[r2SCAN meta-GGA] KCrOF3 in Pbam: computed gap between occupied and unoccupied bands at the sampled k-points (may overestimate the band gap, reported as 0 below 0.1 eV) = 0.80 eV
[r2SCAN meta-GGA] V3Ag2GaO8 in C2/m: computed gap between occupied and unoccupied bands at the sampled k-points (may overestimate the band gap, reported as 0 below 0.1 eV) = 0.13 eV
[r2SCAN meta-GGA] Ag2PdCoF7 in Imma: computed gap between occupied and unoccupied bands at the sampled k-points (may overestimate the band gap, reported as 0 below 0.1 eV) = 0.00 eV
[GGA-PBE] LaFe2Al10 in Cmcm: computed gap between occupied and unoccupied bands at the sampled k-points (may overestimate the band gap, reported as 0 below 0.1 eV) = 0.00 eV
[GGA-PBE] Mn4GeP8 in I41/a: computed gap between occupied and unoccupied bands at the sampled k-points (may overestimate the band gap, reported as 0 below 0.1 eV) = 0.00 eV
[PBE+U] NdMn5Cu2O12 in Immm (remark: 4f levels left out): computed gap between occupied and unoccupied bands at the sampled k-points (may overestimate the band gap, reported as 0 below 0.1 eV) = 0.00 eV
[PBE+U] SrAs2V2O8 in R-3: computed gap between occupied and unoccupied bands at the sampled k-points (may overestimate the band gap, reported as 0 below 0.1 eV) = 1.17 eV
[PBE+U] Cs3Rb5MnO6 in Cc: computed gap between occupied and unoccupied bands at the sampled k-points (may overestimate the band gap, reported as 0 below 0.1 eV) = 0.82 eV